We ran r2SCAN meta-GGA on Na3Tl3FeO8 (sodium thallium iron oxide) (C2/m) and found that its principal EFG component V_zz at the Fe site is 3.18 ×10²¹ V/m² and its electric field gradient asymmetry η at the iron nucleus is 0.38.

When VWSb (I4/mmm) is calculated with r2SCAN+rVV10, the principal EFG component V_zz at the V site is 0.15 ×10²¹ V/m², the electric field gradient asymmetry η at the vanadium nucleus is 0.00, the V quadrupolar coupling constant C_Q (absolute value) is 0.193 MHz, the highest ν_NQR(V) is 0.041 MHz, the principal EFG component V_zz at the W site is 7.64 ×10²¹ V/m² and the electric field gradient asymmetry η at the tungsten nucleus is 0.00.